Q: What does HSE06@PBE give for a sheet of PbSe (two layers, parallel, Pb over a hollow)?
A: The theoretical bandgap is 0.56 eV.

Task: estimate the DFT-PBE result for LaTeCl [Pnma].
Answer: mean atomic volume 28.7 Å³ per atom

Task: estimate the DFT-PBEsol result for Ag2 Bi1 Li4 Sb1 [P4/mmm] (superlattice period 1 + 1) (remark: doubtful: the cells may differ in a second way, such as a distortion that only some of them made, so their differences needn't come from the stated change).
Answer: density of electronic states g(E) within roughly 0.4 eV on either side of the Fermi level 0.170 states/eV per atom

Task: estimate the PBE0@PBE result for ordered HfGe₀.₅Si₀.₅O₄ [I4̄].
Answer: theoretical bandgap 7.32 eV

Task: estimate the PW91 result for In2AlBN4 [P3m1] (1 + 1 superlattice).
Answer: formation enthalpy -0.33 eV/atom

Task: estimate the DFT-PBE result for Zn3S2Se [R3].
Answer: theoretical bandgap 1.81 eV

Task: estimate the DFT-PBEsol result for ordered Hf₀.₅Zr₀.₅Ge₀.₅Si₀.₅O₄ [P2] (superlattice period 2 + 2) (remark: doubtful).
Answer: CBM effective mass 2.38 mₑ

Q: What does PBE+D3(BJ) give for a sheet of Y2Te2Se?
A: The lattice constant a is 4.202 Å, the average nearest-neighbor distance is 2.962 Å and the vertical distance between the top and bottom atoms is 6.936 Å.

Task: estimate the PET-OMat-S (machine-learned potential) result for Mo6SiGe [F4132] (2 + 2 superlattice).
Answer: formation enthalpy -0.25 eV/atom

Task: estimate the MACE-MPA-0 (machine-learned potential) result for As1 Cd1 Mg2 P1 [Pmm2] (superlattice period 1 + 1).
Answer: formation enthalpy -0.36 eV/atom

Q: What does PBE0@PBE give for Br6 Cd1 Cs2 Pb1 [Fm3̄m]?
A: The theoretical bandgap is 3.22 eV.

Task: estimate the DFT (LDA) result for a sheet of tungsten disulfide (bilayer, parallel stacking, S over W) (remark: doubtful).
Answer: conduction band minimum below the vacuum level 4.21 eV

Q: What does PET-MAD-S 1.6 (machine-learned potential) give for Al1 N2 Y1 [P3m1]?
A: The VRH shear modulus G is 42.82 GPa, the isotropic Young's modulus in the Voigt–Reuss–Hill (VRH) scheme is 116.4 GPa, the elastic constant C11 is 198.3 GPa, the elastic constant C12 is 89.97 GPa, the elastic constant C13 is 115.1 GPa and the elastic constant C33 is 210.1 GPa.

Task: estimate the DFT-PBEsol result for La2 Pb1 Sn5 [Pmmm].
Answer: formation enthalpy -0.62 eV/atom

Q: What does SevenNet-0 (machine-learned potential) give for Al2 In2 N1 P1 Sb2 [P3m1] (superlattice period 1 + 1)?
A: The elastic constant C44 is 10.78 GPa.

Q: What does DFT-PBEsol give for zincblende gallium nitride [F4̄3m]?
A: The hole conductivity effective mass (directional harmonic mean) is 0.350 mₑ.
When GaN (hexagonal, P63mc) is measured, the hole mass is 0.8 m_e (300 K).